Calculated properties

Formula; Symmetry; Case; Method; Remark; Result
TaMoN; P4/nmm; Co_Ta, 1 in 8; r²SCAN; -; "average DOS within approximately ±0.4 eV of the Fermi level 0.320 states/eV per atom; spin polarization near EF -7.36 %; total spin moment ms of the cell 3.106 μB; maximum atom-resolved spin moment 2.237 μB"
Ca2ScMoO6; C2/m; -; optB88-vdW+U; -; "average DOS within approximately ±0.4 eV of the Fermi level 0.011 states/eV per atom; maximum atom-resolved spin moment 0.854 μB"
Sc2Ir; Fd-3m; -; GGA-PBEsol; -; average DOS within approximately ±0.4 eV of the Fermi level 0.795 states/eV per atom
Y6CuBi2; P31m; -; HSE; -; "average DOS within approximately ±0.4 eV of the Fermi level 0.589 states/eV per atom; spin polarization near EF 4.94 %; maximum atom-resolved spin moment 0.510 μB"
Sc2VPt9; P4/mmm; Va_Pt^{0} (site 2 of 4), 24-atom cell; GGA-PBEsol; -; "average DOS within approximately ±0.4 eV of the Fermi level 0.604 states/eV per atom; spin polarization near EF 21.47 %"
Mg2NiAg; Fm-3m; V_Mg^{0}, 32-atom cell; MS-PBEl; -; average DOS within approximately ±0.4 eV of the Fermi level 0.454 states/eV per atom
Fe11Ge5; Pm-3m; -; r²SCAN; -; "average DOS within approximately ±0.4 eV of the Fermi level 0.717 states/eV per atom; spin polarization near EF -43.33 %; maximum atom-resolved spin moment 2.853 μB"
Sc6As5Se; C2/m; -; r2SCAN-L; -; average DOS within approximately ±0.4 eV of the Fermi level 0.218 states/eV per atom
Ti4Zr2C5; C2/m; -; TM; -; average DOS within approximately ±0.4 eV of the Fermi level 0.469 states/eV per atom
CoGa3; P42/mnm; -; GGA-PBEsol; -; average DOS within approximately ±0.4 eV of the Fermi level 0.351 states/eV per atom
LaAgZn2; Pnma; -; r2SCAN+SOC; -; average DOS within approximately ±0.4 eV of the Fermi level 0.666 states/eV per atom
Ti5Se4; I4/m; Li_Ti (12-fold site), 4% Li; r²SCAN; -; average DOS within approximately ±0.4 eV of the Fermi level 0.723 states/eV per atom
Mg2WRh3; P4/mmm; Pb substituting for Mg, 1 in 8; r²SCAN; -; average DOS within approximately ±0.4 eV of the Fermi level 0.539 states/eV per atom
HfNb2Ti3C6; C2/m; Cl substituting for C (site 2 of 2), 1 in 18; DFT-LDA; -; average DOS within approximately ±0.4 eV of the Fermi level 0.290 states/eV per atom
CrCo2Zn2; I4/mmm; -; GGA-PBEsol; -; average DOS within approximately ±0.4 eV of the Fermi level 0.739 states/eV per atom
BaMg6Zn4; P-6m2; V_Zn^{0} (9-fold site), 33-atom cell; DFT-LDA; -; average DOS within approximately ±0.4 eV of the Fermi level 0.434 states/eV per atom
Ca4Mg; Cc; V_Mg^{0}, 30-atom cell; r²SCAN; -; average DOS within approximately ±0.4 eV of the Fermi level 1.078 states/eV per atom
SrMg7Al5; Cm; neutral Mg vacancy (next to 5 Al, 8 Mg and 1 Sr), 26-atom cell; r²SCAN; -; average DOS within approximately ±0.4 eV of the Fermi level 0.387 states/eV per atom
VPd2Zn; P4/mmm; neutral V vacancy, 32-atom cell; HSE; -; average DOS within approximately ±0.4 eV of the Fermi level 0.477 states/eV per atom
Mg7Pt2Au2; Imm2; Li_Mg (next to 1 Au, 8 Mg and 3 Pt), 7.14% Li; r2SCAN+D3(BJ); -; average DOS within approximately ±0.4 eV of the Fermi level 0.318 states/eV per atom
Sc4RuZnGa2; R-3m; Au_Ru, 1 in 4; HSE12s; -; average DOS within approximately ±0.4 eV of the Fermi level 0.361 states/eV per atom
ZrSnTe4; Imma; Sn_Te^{0} (next to 1 Sn and 2 Zr), 24-atom cell; DFT-LDA; -; average DOS within approximately ±0.4 eV of the Fermi level 0.462 states/eV per atom
Ti8In2C3N3; P-3m1; W_Ti (next to 6 C), 12.5% W; r2SCAN+SOC; -; average DOS within approximately ±0.4 eV of the Fermi level 0.390 states/eV per atom
TaSn3SSe7; Pm; Bi substituting for Se (site 7 of 7), 14.3% Bi; optB88-vdW; doubtful: the average over energy may be far from the value at the Fermi level itself, and can even change the other way; average DOS within approximately ±0.4 eV of the Fermi level 0.271 states/eV per atom
MgZr3C2; P63/mmc; neutral Ar interstitial, 36-atom cell; r²SCAN; -; average DOS within approximately ±0.4 eV of the Fermi level 0.478 states/eV per atom
Sc10Ge4N3; I4/mmm; C_N (site 1 of 2), 1 in 6; HSE; -; average DOS within approximately ±0.4 eV of the Fermi level 0.483 states/eV per atom
Zr6SnBi2; P31m; neutral Bi-on-Zr antisite (4-fold site), 27-atom cell; GGA-PBEsol; -; average DOS within approximately ±0.4 eV of the Fermi level 0.673 states/eV per atom
CaAlSi; I41md; Ga_Si, 1 in 10; HSE; -; average DOS within approximately ±0.4 eV of the Fermi level 0.301 states/eV per atom
La2Rh4InSn3; P-4m2; In_Sn^{0} (4-fold site), 30-atom cell; HSE; -; average DOS within approximately ±0.4 eV of the Fermi level 0.565 states/eV per atom
YAlGe; I4/mmm; -; r²SCAN; -; average DOS within approximately ±0.4 eV of the Fermi level 0.392 states/eV per atom
Cu3AsS3Se; Cm; Ag_Cu (site 1 of 2), 1 in 12; GGA-PBEsol; -; average DOS within approximately ±0.4 eV of the Fermi level 0.302 states/eV per atom
CuGePSe; R3m; neutral P-on-Se antisite, 28-atom cell; r²SCAN; -; average DOS within approximately ±0.4 eV of the Fermi level 0.207 states/eV per atom